Calculated properties

According to optPBE-vdW, hexagonal indium tin arsenide In2SnAs [P63/mmc] has an average volume per atom of 27.3 A^3/atom.
At the SevenNet-l3i5 (machine-learned potential) level, tetragonal tantalum phosphide Ta4P5 [I4/m] shows an E_f of -0.69 eV/atom.
According to B1WC, tetragonal ZnCd2Se2Te [I-4m2] has a calculated direct band gap of 1.394 eV.
According to r2SCAN meta-GGA, monoclinic Mo16AgAu intermetallic [C2/m] (at the lattice parameters of Ta16AgAu) (remark: doubtful: a control may not isolate what it is meant to, or may not be quite as described) has a density of states N(E) averaged over approximately EF ± 0.4 eV of 0.881 states/eV per atom.
At the HSE06 hybrid DFT level, orthorhombic IrAsTe [Pmn21] (remark: doubtful: it includes the strain energy of another functional's geometry) shows an E_f of -0.63 eV/atom.
According to GW (G0W0@HSE06), SiGe3N4O2 [P1] (+3% biaxial strain in the (001) plane) has a calculated direct band gap of 5.612 eV.
At the DFT-LDA level, monoclinic C6HI2N3O6 [C2] (remark: doubtful: it includes the strain energy of another functional's geometry) shows an E_f of -0.18 eV/atom.
At the HSE06 hybrid DFT level, chalcopyrite CuBSe2 (under 3 GPa pressure) shows an a-axis lattice constant of 5.271 Å, a c-axis lattice parameter of 9.477 Å, a theoretical density of 5.860 g/cc, a mean nearest-neighbour (NN) spacing of 2.139 Å, a shortest bond length from B to its first coordination sphere of 2.060 Å and a longest B–neighbour distance in the first coordination sphere of 2.060 Å.
According to DFT (PBEsol), hexagonal RuTi6TeSe [P-6] has an average volume per atom of 16.5 A^3/atom.
According to DFT (PBEsol), triclinic aluminum gold oxide Al3AuO6 [P-1] has a CBM effective mass of 2.04 mₑ.
According to r2SCAN meta-GGA, monoclinic HfIn2Br2I4 [C2/m] (+3% isotropic strain within the (100) plane) has a CBM effective mass of 1.11 mₑ.
At the r2SCAN meta-GGA level, Pt3Ni3GeSi2 [I-4m2] (at 6 GPa) shows a (V − V0)/V0 of -2.834 %.